DFT results

- amorphous gallium-zinc oxide (5:1 Ga:Zn), O atom (neighbours Ga at 1.81 Å (which has 4 O), Ga at 1.82 Å (4 O), Zn at 2.07 Å (4 O); 3.41 Å from the defect) at an O vacancy (charge 0; the missing O was bonded to 2 Ga and 1 Zn; nearest metals Ga at 1.2 Å, Ga at 1.6 Å, Zn at 2.5 Å, Ga at 3.1 Å and Ga at 3.3 Å), 1 eV broadening, energies calibrated against the measured ZnO peak: r²SCAN with half a core hole (remark: such values missed their lab check; a learned potential made the glass) onset of the O K-edge absorption (where the cross-section reaches 0.25 Mb) 532.59 eV, centroid of the O K-edge absorption (over 528 to 548 eV) 539.06 eV, peak energy of the O K-edge absorption (1st of 3 peaks) 535.3 eV, peak energy of the O K-edge absorption (2nd of 3 peaks) 539.9 eV, peak energy of the O K-edge absorption (3rd of 3 peaks) 546.2 eV
- GaAs, Ga_As-V_As associate, total magnetic moment 1 μB for q = 0 and 0 μB for q = -1, metastable configuration at q = -1: DFT-HSE06 (remark: such values missed their lab check) emission width at 0 K (electron capture at charge 0) 0.13 eV, emission width at 0 K (hole capture at charge -1) 0.12 eV
- TiN(111), with a full layer of NH in the places of the next N, S atom (in CH3O3S, which has no bond to the surface; bonded to 3 O and C) of reacted MeSO3H (split into CH3O3S (with no bond to the surface) and H (on N)), coverage 1.08 per nm²: r²SCAN+rVV10 (remark: an idealized termination; other products may be lower) bond length S-O 1.47 Å, bond length S-C 1.77 Å, height above the adsorbate-free surface's top heavy atom 3.1 Å
- Mo (space group Im-3m), cleavage through a sheet of interstitial H in the (100) plane, 5.03 H per nm² or 1 per 2 primitive cells of the plane, neutral cell, cut between atomic planes 1.58 Å apart, with H in the crystal before cleaving: DFT-r2SCAN (remark: r2SCAN probably overstates the clean faces' magnetism) Bader charge of H -0.54 e, shortest H-Mo distance 1.837 Å
- bare (111) face of Cu2O, Cl atom (bonded to Cu of the surface) of reacted Si(nPr)Cl3 (split into C3H7Cl2Si (on Cu and O) and Cl (on Cu)), coverage 0.81 × 10¹⁴ cm⁻²: r²SCAN on r²SCAN+rVV10 geometries (remark: another termination may be more stable; the surface is metastable, as it has a lower form; includes a rearrangement of the slab; other products may be lower) Bader charge of Cl (ground state) -0.59 e, Bader charge of Cl (with the core hole, counting its charge) 0.03 e, adsorbate's gain of Bader electrons with the core hole (which overstates the charge transfer) 0.32
- Si, Ga_Si-Mn_i associate, charge +1, spin 5/2, about C3v symmetry, nucleus: Si with 4 Si at 2.35 to 2.36 Å, 4.48 Å from the atom with the most spin, mean of 6 alike: PBEsol on HSE06 geometries (remark: the isotropic part lacks core polarization) isotropic ²⁹Si hyperfine coupling a -1.65 MHz, axial ²⁹Si hyperfine coupling b (A∥ = a + 2b) -0.26 MHz
- regular C-C bond plus S near the SiO2-on-4H-SiC interface, polar faces, model 4, 1.1 Å from the SiO2/4H-SiC(0001) Si-face interface (interface 1), on the 4H-SiC side: HISS (remark: one site in one model; not checked against measurements) binding energy (positive if bound) relative to a free S atom (charge -1 before and after) 1.43 eV, binding energy (positive if bound) relative to a free S atom (charge -2 before and after) 1.58 eV
- wurtzite GaN with Mg on 4.17% of the cation sites and Ta on 2.08% of the cation sites, stress-free, one quasi-random Ga45Mg2TaN48 cell, lowest unconstrained path found for polarization reversal in 48 formula units: DFT (LDA) (remark: not checked against measurements) switching barrier 115.1 meV per formula unit
- amorphous SiO2 sandwiched between TiN(001) electrodes with 1.7 additional O atoms/nm², N atom (bonded to 6 Ti at 2.06 to 2.19 Å; 2.0 Å from the defect's centre; 4.2 Å into the electrode from the electrode's other outer plane) at interstitial H (3.2 Å into the electrode from the electrode's outer plane) in a stack: LAK ΔSCF on r²SCAN geometries (remark: atoms' shifts narrowly missed their lab check; one small model of the interface) core-level N 1s binding-energy shift (relative to the same atom without the defect) -0.20 eV
- monoclinic HfO2 (space group P21/c), interstitial Ir, charge 0, spin 1/2, about C1 symmetry, nucleus: Hf with 7 O at 2.09 to 2.27 Å and 1 Ir at 2.55 Å, 2.55 Å from the atom with the most spin: PBEsol on HSE06 geometries (remark: this charge is never the stable one) net spin on the atom (in its Voronoi cell) 0.064 electrons
- one oxygen atom introduced into the amorphous Ni60Nb40 structure, mean of the supercells, without zero-point correction: DFT-r2SCAN (remark: not checked against measurements; a most stable site has a host atom moved to another place, and a lower one may have been missed; a learned potential made the glass) solution energy at the most stable site (per atom, from triplet O2 gas) -3.61 eV
- Al(111) (clean), band of the antisymmetric C-H stretch of CH3 bonded to N (4 modes per cell) at the reacting site before the step SiMe3* → SiMe2* + Me* (earlier: SiMe3(NMe2) dissociates at its bond to NMe2), 1.1 nm² per periodic cell: rev-vdW-DF2 mean length of the stretching bonds 1.105 Å
- BPSG with an atomic ratio B:P:Si = 3:2:14 (modeled as Si28B6P4O75), reaction P=O + H2 → P(H)-OH of one molecule with one P=O bond, at one 1.45 Å bond picked for a low product, with the attacked P bonded to 4 O, and the double bond's O to 1 P, before the molecule comes: r²SCAN+rVV10 (remark: the glass is a bond-switching model) Bader charge of the attacked P 3.74 e, Bader charge of the double bond's O -1.45 e
- hexagonal AlTa2C (space group P63/mmc, hexagonal), Cl bound to the C vacancy, Cl coordinated by 6 Ta and 6 C: DFT-r2SCAN shortest Cl-Ta distance 2.37 Å, shortest Cl-C distance 3.07 Å, distance of Cl from the nearest ideal C site (a vacated one) 0.00 Å
- F-terminated amorphous Al2O3 (7.2 F nm⁻²), Si atom (bonded to 2 N and 2 C) of intact adsorbed SiMe2(NMe2)2, coverage 0.90 × 10¹⁴ cm⁻²: HSE06 ΔSCF on r²SCAN+rVV10 geometries (remark: its lab check passed, but had no case like this; one small patch, and a learned potential made the glass; the surface is metastable, as it has a lower form) core-level Si 2p3/2 binding energy (from the vacuum level of the adsorbate-free surface, calibrated to one measured line) 108.55 eV
- beta-Ga2O3, Ca_Ga-In_Ga associate, charge +1, spin 1, on the Ga site with 6 O at a mean 2.00 Å and the Ga site with 6 O at a mean 2.00 Å, about C1 symmetry, nucleus: Ca with 6 O at 2.13 to 2.32 Å, part of the defect, 2.32 Å from the atom with the most spin: DD-PBE0 on HSE06 geometries quadrupole coupling eQVzz/h of ⁴³Ca 4.56 MHz, net spin on the atom (in its Voronoi cell) -0.003 electrons